Simulation summary

WZr5 in Cm / r²SCAN / average partial charge on zirconium by Bader partitioning 0.40 e / average partial charge on tungsten by Bader partitioning -1.99 e
Y3IrIn3Ge2 in P-62m / r²SCAN / average partial charge on yttrium by Bader partitioning 1.62 e / average partial charge on iridium by Bader partitioning -1.82 e / average partial charge on indium by Bader partitioning 0.06 e / average partial charge on germanium by Bader partitioning -1.61 e